First-principles data

r2SCAN on r2SCAN+rVV10 geometries predicts that a surface Cu atom (bonded to H and 7 Cu; level with the adsorbate-free surface's top heavy atom; one of 2 alike) beside the adsorbed product of the step H2O → OH* + H* (H2O dissociates at a bond to H) on bare Cu(110) (coverage 0.93 per nm²) (remark: the product may have lower forms) has an initial-state Bader charge of Cu (no core hole) of 0.11 e and a final-state partial charge on Cu from Bader analysis, including the charge of the core hole of 0.58 e.